PET-MAD-S 1.6 (machine-learned potential) gives CsRbLiAlH6 (space group P3m1) a formation energy of -0.34 eV atom⁻¹. r²SCAN gives TaNbRuCu (space group P2/m) a formation energy of -0.09 eV atom⁻¹. r²SCAN predicts that Ti4NiCu3 (space group P4mm) has a formation energy of -0.19 eV atom⁻¹. rSCAN gives NiRhAl2 (space group Fm-3m) a formation energy of -0.86 eV atom⁻¹. GGA-PBEsol gives KRb3Sr4Bi4 (space group I4mm) a formation energy of -0.69 eV atom⁻¹. N12 gives scheelite LuNbO4 (space group I41/a) (remark: doubtful: it includes the strain energy of another functional's geometry) a formation energy of -3.13 eV atom⁻¹. r2SCAN+rVV10+SOC predicts that HfPt4Se9Te (space group P3m1) has a formation energy of -0.59 eV atom⁻¹. GGA-PBEsol gives SrAgIn (space group Imm2) a formation energy of -0.41 eV atom⁻¹. TM gives Ru5GeSi4 (space group P4/mmm) (remark: doubtful: it includes the strain energy of another functional's geometry) a formation energy of -0.72 eV atom⁻¹. SOGGA predicts that InGaAl3As5 (space group Imm2) (remark: doubtful: it includes the strain energy of another functional's geometry) has a formation energy of -0.28 eV atom⁻¹. GGA-PBEsol gives CaAg2O4 (space group I41/a) a formation energy of -1.05 eV atom⁻¹. PET-OMAD-S+D3(BJ) (machine-learned potential) gives In2AlP2As (space group I-4m2) a formation energy of -0.24 eV atom⁻¹.